HSE06 gives chalcopyrite copper gallium ditelluride a computed band gap of 1.4 eV. In experiments on it, the band gap is 1.23 eV (chalcopyrite).
r2SCAN predicts that hexagonal RbZnBe3F9 (P-6c2) has a computed band gap of 7.0 eV.
r2SCAN+U gives thortveitite-type manganous pyrophosphate (C2/m) a computed band gap of 4.3 eV.
HSE06 predicts that orthorhombic Na2CrO3 (Cmc2_1) has a computed band gap of 3.1 eV.
HSE06 gives cubic rubidium tetrahydridoborate (Fm-3m) a computed band gap of 6.8 eV.
r2SCAN gives cubic Ti2MoIn (Fm-3m) a computed band gap of 0.0 eV.
PBE gives RbSiBO4 (P63) a computed band gap of 5.4 eV.
HSE06 predicts that La2S3 (Cmc21) has a computed band gap of 1.6 eV. Measurements on La2S3 (phase not stated) find a band gap of 2.7 eV.